Compound	System	Method	Result
(2×1)-reconstructed Si(100) surface with one H per dimer atom, to which 2.5 HCl per nm² are then added	recoil ejection of H from the surface, kick along the outward normal to the H atom, which has 1 H-Si bond to the surface and lies 0.32 Å below the highest atom, 1.18 nm² cell at 0 K, one trajectory after a recoil of 4.171 eV	r2SCAN molecular dynamics	rise of the H (at 1.96 fs) 0.54 Å; rise of the H (at 4.27 fs) 1.06 Å; rise of the H (at 7.42 fs) 1.55 Å; rise of the H (at 11.76 fs) 2.00 Å; rise of the H (at 19.39 fs) 2.57 Å
rearranged form of α-cristobalite SiO2(101) with NH2	recoil ejection of H from the surface, kick along the outward normal to the H atom, which has 1 H-N bond to the surface and is outermost, 1.63 nm² cell at 0 K, one trajectory after a recoil of 5.469 eV	r2SCAN molecular dynamics	rise of the H (at 1.81 fs) 0.53 Å; rise of the H (at 4.56 fs) 1.03 Å; rise of the H (at 10.46 fs) 1.57 Å; rise of the H (at 17.38 fs) 2.03 Å; rise of the H (at 26.19 fs) 2.56 Å